According to HSE06, LaYO2H2 [P-4m2] (1 + 1 superlattice) has an atomic volume of 14 A^3/atom. At the r2SCAN level, Hf3TiRh2 [P4mm] (-1.5% biaxial strain in the (001) plane) shows a mean density of states in a window of roughly ±0.2 eV centred on E_F of 0.590 states/eV per atom, a ΔE vs. the undeformed cell of 5.094 meV per atom and an average of the two in-plane principal stresses (tension taken as positive) of -3.161 GPa. According to WC, C3 Hf1 Zr2 [P3m1] has a calculated minimum direct energy gap of 0.426 eV. At the HSE06 level, Ca3S2BrCl [Cm] shows a lowest optical phonon frequency at Γ (imaginary shown as negative) of 82.00 cm^-1. According to HSE06, Al2 Mg1 Sr1 [R3m] (remark: doubtful: it includes the strain energy of another functional's geometry) has a formation energy from the elements of -0.1 eV per atom. At the MS0 level, Al2 C3 Ga1 Zr6 [C2/m] (-2% biaxial strain in the (001) plane) shows a mean density of states in a window of roughly ±0.4 eV centred on E_F of 0.368 states/eV per atom. According to r2SCAN-L, V2CP MAX phase [P63/mmc] has a formation energy from the elements of -0.8 eV per atom. According to r2SCAN, ScAl2N3 [Imm2] (remark: without LO-TO splitting) has a highest optical phonon frequency at Γ of 693 cm^-1. According to MS1, Ag1 Au1 Ca2 Co2 Ge4 [C222] (remark: not the ground state) has a mean density of states in a window of roughly ±0.4 eV centred on E_F of 0.381 states/eV per atom, a spin polarisation near the Fermi level of -1.44 % and a largest on-site spin moment of 1.633 Bohr magnetons. According to rVV10, Hf2 S3 Se3 V1 [P3m1] (on the lattice of Hf2SnS3Se3) (remark: without LO-TO splitting) has a highest optical phonon frequency at Γ of 288 cm^-1. According to PBEsol, Cs1 Ga1 In1 O4 Rb1 [I-4] (at 6 GPa) has an atomic volume of 17 A^3/atom. At the r2SCAN level, Mg4ZnCd3In4 [P-43m] shows an atomic volume of 24 A^3/atom. At the r2SCAN level, Co1 La1 O6 Po1 [P312] (+4.5% biaxial strain in the (0001) plane) shows an atomic volume of 14 A^3/atom. At the PBEsol level, Fe1 Ni1 Pt1 [I4mm] (+2.4% biaxial strain in the (110) plane) shows a total magnetic moment per atom of 1.2 μB/atom. According to MACE-MPA-0 (machine-learned potential), CaMg3La2 [P4/mmm] has a formation energy from the elements of -0.1 eV per atom. According to MACE-MPA-0 (machine-learned potential), Co4HfTaSi4 [Cmmm] has a formation energy from the elements of -0.6 eV per atom.